First-principles data

When the point defect Se<sub>As</sub> in trigonal CaMg<sub>2</sub>As<sub>2</sub> [P-3m1] (at the allowed chemical potentials that minimize its formation energy) is calculated with r²SCAN with HSE06 band edges, the ΔE<sub>f</sub>(q = +1) with the Fermi energy at the VBM is -0.78 eV and the ΔE<sub>f</sub>(q = 0) with the Fermi energy at the VBM is 1.10 eV.
We ran HSE06 hybrid DFT on the B<sub>Ge</sub>-Li<sub>i</sub> complex in Ge (germanium) and found that its binding energy E<sub>b</sub> for B<sub>Ge</sub> (q = -1) + Li<sub>i</sub> (q = +1) ⇌ (B<sub>Ge</sub>-Li<sub>i</sub>) (q = 0) (isolated defects minus complex) is 0.31 eV.
When the (01-1) triclinic Gd<sub>5</sub>Y<sub>11</sub>O<sub>24</sub> surface [P1] (top layer GdO<sub>3</sub>, then 2 Y, from the bulk band edges) is calculated with r2SCAN meta-GGA, the CBM depth below vacuum is 0.63 eV.
We ran r²SCAN with HSE06 band edges on the point defect Va<sub>B</sub> in dolomite-type barium titanium borate [R-3] (at the allowed chemical potentials that minimize its formation energy) (remark: The perfect crystal gains by a distortion that a defect or a carrier set off in another calculation, so it is probably unstable at 0 K, and these numbers are for the undistorted form) and found that its ΔE<sub>f</sub>(q = +2) with the Fermi energy at the VBM is 0.65 eV, its ΔE<sub>f</sub>(q = +1) with the Fermi energy at the VBM is 1.80 eV, its ΔE<sub>f</sub>(q = 0) with the Fermi energy at the VBM is 3.64 eV and its ΔE<sub>f</sub>(q = -3) with the Fermi energy at the VBM is 9.63 eV.
We ran r²SCAN+rVV10 with HSE06 band edges on Eu on La's site in LaPS4 [I41/acd] (site 8b at 0 0.25 0.12, in the growth that favours it most) and found that its formation energy with the Fermi level at midgap is -0.03 eV.
When the (100) monoclinic La<sub>3</sub>NiPd surface [C2/m] (top layer La, then Pd) is calculated with r2SCAN meta-GGA, the E<sub>surf</sub> is 0.58 J m⁻².
When the (10-11) rhombohedral Sc<sub>2</sub>AsS surface [R-3m] (top layer half a layer of S, then Sc) is calculated with r2SCAN meta-GGA, the E<sub>surf</sub> is 1.11 J m⁻².
We ran r2SCAN meta-GGA on the (10-11) surface of Sc4N3 [R-3m] (ending in Sc over N, Sc, Sc, N and N) and found that its work function is 3.02 eV.
When the point defect Ca<sub>Na</sub> in beta-sodium borohydride [P4<sub>2</sub>/nmc] is calculated with DD-RSH-CAM, the donor level (+/0) above E<sub>v</sub> is 8.39 eV, the donor level (+/0) below E<sub>c</sub> is 1.55 eV, the acceptor level (0/−) above E<sub>v</sub> is 9.11 eV and the acceptor level (0/−) below E<sub>c</sub> is 0.83 eV.
We ran r2SCAN meta-GGA on the (111) Heusler Cu<sub>2</sub>MnIn surface (top layer Cu, then In) and found that its work function is 4.08 eV.
We ran HSE06 hybrid DFT on the point defect Mg<sub>Ga</sub> in CuPt-ordered In<sub>0.5</sub>Ga<sub>0.5</sub>P [R3m] and found that its acceptor level (0/−) above E<sub>v</sub> is 0.04 eV and its acceptor level (0/−) below E<sub>c</sub> is 1.45 eV.
We ran HSE06 hybrid DFT on O on C's site next to a vacancy of C in 4H-SiC [P63mc] and found that its binding energy E<sub>b</sub> for p-type limit, E<sub>F</sub> = E<sub>v</sub> (isolated defects minus complex) is -1.59 eV, its binding energy E<sub>b</sub> for E<sub>F</sub> = E<sub>v</sub> + E<sub>g</sub>/2 (isolated defects minus complex) is 1.28 eV, its binding energy E<sub>b</sub> for n-type limit, E<sub>F</sub> = E<sub>c</sub> (isolated defects minus complex) is 2.04 eV and its binding energy E<sub>b</sub> for neutral pair from neutral constituents (isolated defects minus complex) is 2.74 eV.